* InS (P2/m, monoclinic), carriers: holes, level: amset-hse06, length: 16, thickness: 5, oxide: 1, gates: 2, supply: 0.7, off: -8: HSE06 subthreshold swing (SS) of the p-channel transistor 69 mV per decade, DIBL of the pFET 46 mV/V, μp along the channel 55.6 cm² V⁻¹ s⁻¹, POP scattering rate for channel holes 66.0 per ps